DFT results

* amorphous InGaZnO4 (a-InGaZnO4), Ga atom (bonded to 4 O; to 5 O without the defect; 2.43 Å from the defect) at an O vacancy holding one H (charge +1; as H on metal; the missing O was bonded to 1 In and 3 Ga; nearest metals Ga at 2.0 Å, Ga at 2.3 Å, Ga at 2.4 Å, In at 2.5 Å and Ga at 3.7 Å): r²SCAN (remark: not checked against measurements; a learned potential made the glass; without the cell's charged background, about 0.2 eV higher per unit of positive charge; with the core hole its sign may differ) Ga 1s XPS binding energy shift (initial-state approximation) referenced to the mean of all Ga sites in the defect-free film 0.33 eV, Ga 1s BE shift (initial state only, same atom, defective minus pristine) 0.25 eV
* amorphous In-Ga-Zn oxide (In:Ga:Zn = 1:2:1), Ga atom (with a share of the trapped electrons; neighbours O at 1.83, 1.89 and 1.91 Å; nearest metal In at 2.92 Å; 1.68 Å from the defect) at an O vacancy (charge 0; the missing O was bonded to 1 In and 2 Ga; nearest metals In at 1.6 Å, Ga at 1.7 Å, Ga at 2.9 Å, In at 3.1 Å and Zn at 3.4 Å): r²SCAN (remark: not checked against measurements; a learned potential made the glass; includes a lasting rearrangement of the glass; with the core hole its sign may differ) Ga 1s XPS binding energy shift (initial-state approximation) referenced to the mean of all Ga sites in the defect-free film 0.17 eV, Ga 1s BE shift (initial state only, same atom, defective minus pristine) 0.17 eV
* amorphous In-Ga-Zn-O (In:Ga:Zn = 4:2:3), Ga atom (bonded to 5 O; 3.25 Å from the defect) at an O vacancy holding one H (charge +1; as H on metal; the missing O was bonded to 2 In and 1 Ga; nearest metals Ga at 1.7 Å, In at 2.2 Å, In at 2.3 Å, Zn at 2.7 Å and Zn at 3.5 Å): r²SCAN (remark: not checked against measurements; a learned potential made the glass; without the cell's charged background, about 0.2 eV higher per unit of positive charge; with the core hole its sign may differ) Ga 1s XPS binding energy shift (initial-state approximation) referenced to the mean of all Ga sites in the defect-free film 0.11 eV, Ga 1s BE shift (initial state only, same atom, defective minus pristine) -0.20 eV
* amorphous In-Ga oxide (In:Ga = 3:1), Ga atom (bonded to 4 O; 2.46 Å from the defect) at interstitial H (charge -1; as a hydroxyl; nearest metals Ga at 2.5 Å, Ga at 2.5 Å, In at 2.5 Å, In at 2.6 Å and In at 2.7 Å): r²SCAN (remark: not checked against measurements; a learned potential made the glass; metals trap two of the electrons, and in HSE06 such forms are almost never as stable as charge +1; without the cell's charged background, about 0.2 eV higher per unit of positive charge; with the core hole its sign may differ) Ga 1s XPS binding energy shift (initial-state approximation) referenced to the mean of all Ga sites in the defect-free film 0.16 eV, Ga 1s BE shift (initial state only, same atom, defective minus pristine) -0.07 eV